formula  system  functional  remark  result
clean ruthenium (0001) surface  HfCl4 adsorbed on a full inhibitor layer of 1-octanethiol (bound by OctSH → C8H17S* + ½ H2; 5.7 per nm²), in-plane cell area 1.57 nm²  r²SCAN+rVV10  not checked against measurements  molecular adsorption energy (negative if bound) -0.29 eV
wurtzite CoO(0001) with 5.7 bridging OH per nm² (a model of cobalt's native oxide)  reaction O-[C6H11]* + Hf(NMe2)4 → O-Hf(NMe2)3* + [C6H11]NMe2* (Hf(NMe2)4 = tetrakis(dimethylamido)hafnium) at a full inhibitor layer of 3-hexyne (bound by hexyne + H* → C6H11*; 2.8 per nm²), 1.40 nm² cell, gas at 10 Pa  transition-state theory on r²SCAN+rVV10  not checked against measurements; from a constrained structure, not a true saddle; other bonds change too; with estimated vibrations  Arrhenius activation energy of the reaction from the adsorbed state (250 °C) 3.74 eV; log10 of the prefactor of the reaction from the adsorbed state in s⁻¹ (250 °C) 9.9; log10 of the rate constant of the reaction from the adsorbed state in s⁻¹ (250 °C) -26.2; log10 of the reaction probability per collision (250 °C) -40.4
clean TiN (100) facet  reaction Mo(cht)(CO)3 → Mo(cht)(CO)2* + CO* (Mo(cht)(CO)3 = tricarbonyl(cycloheptatriene)molybdenum) at a full inhibitor layer of aniline (bound by aniline → C6H6N* + ½ H2; 4.5 per nm²), in-plane cell area 1.78 nm²  rev-vdW-DF2//r²SCAN+rVV10  not checked against measurements; from a constrained structure, not a true saddle; the inhibitors move aside, over an unknown barrier  transition-state energy (relative to the separated reactants) 4.64 eV; activation barrier (from the adsorbed state) 5.08 eV; shift of the transition-state energy by the inhibitor (inhibited less uninhibited surface, each at its best site) 5.22 eV
methylated a-SiO₂ representing SiOCH, with surface densities of 2.8 nm⁻² for Si-CH₃ and 1.4 nm⁻² for OH  reaction O-H* + Mn(iPr-amd)2 → O-Mn(iPr-amd)* + HiPr-amd (Mn(iPr-amd)2 = bis(N,N'-diisopropylacetamidinato)manganese) at a full inhibitor layer of (dimethylamino)trimethylsilane (bound by SiMe3(NMe2) + H* → SiC3H9* + C2H7N; 0.7 per nm²), surface cell area 1.45 nm², p = 10 Pa  transition-state theory on ωB97M-V//r²SCAN+rVV10  not checked against measurements; from a constrained structure, not a true saddle; one patch of a glass that a learned potential made; the slab may have a lower form; with estimated vibrations  Arrhenius activation energy of the reaction from the adsorbed state (250 °C) 0.25 eV; log10 of the rate constant of the reaction from the adsorbed state in s⁻¹ (250 °C) 6.9; log10 of the reverse rate constant in s⁻¹ (250 °C) 2.3; log10 of the forward rate per site in s⁻¹, ignoring the reverse reaction (250 °C) 0.9
amorphous HfO2 with 6.7 OH per nm²  tetrakis(dimethylamido)hafnium adsorbed on a full inhibitor layer of butanoic acid (bound by nPrCOOH + OH* → C4H7O2* + H2O; 5.0 per nm²), less one molecule per cell,, 1.19 nm² cell  HSE06-D3(BJ)//r²SCAN+rVV10  not checked against measurements; one patch of a glass that a learned potential made  molecular adsorption energy (negative if bound) -0.90 eV
clean copper (111) surface  reaction Co(CO)3(NO) → O* + C3CoNO3*, surface cell area 0.88 nm², p = 10 Pa  transition-state theory on r²SCAN+rVV10  this method missed its lab check on sticking probabilities  log10 of the prefactor of the reaction from the adsorbed state in s⁻¹ (250 °C) 12.9; log10 of the rate constant of the reaction from the adsorbed state in s⁻¹ (250 °C) 6.6; log10 of the reverse rate constant in s⁻¹ (250 °C) -2.4; log10 of the forward rate per site in s⁻¹, ignoring the reverse reaction (250 °C) 2.9
bare W(110)  reaction C7H18NO2Si* → C3H8N* + C4H10O2Si* at a full inhibitor layer of (3-aminopropyl)triethoxysilane (bound by APTES → SiC7H18NO2* + C2H5O*; 1.3 per nm²), 1.48 nm² cell  r²SCAN+rVV10  this method missed its lab check on layers' densities and losses  activation barrier 0.78 eV
hydroxyl-covered wurtzite ZnO(0001) (bridging OH coverage 5.6 nm⁻²)  reaction O-[C3H9Si]* + Hf(NMe2)4 → O-Hf(NMe2)3* + [C3H9Si]NMe2 (Hf(NMe2)4 = tetrakis(dimethylamido)hafnium) at a full inhibitor layer of (dimethylamino)trimethylsilane (bound by SiMe3(NMe2) + H* → SiC3H9* + C2H7N; 2.8 per nm²), less one molecule per cell,, surface cell area 1.44 nm², p = 10 Pa  transition-state theory on r²SCAN+rVV10  not checked against measurements; an unconfirmed saddle; the polar slab has an unscreened field; with estimated vibrations  log10 of the net rate per site in s⁻¹, ignoring competing reactions (150 °C) -4.9; log10 of the net rate per site in s⁻¹, ignoring competing reactions (250 °C) -3.6; log10 of the net rate per site in s⁻¹, ignoring competing reactions (350 °C) -4.2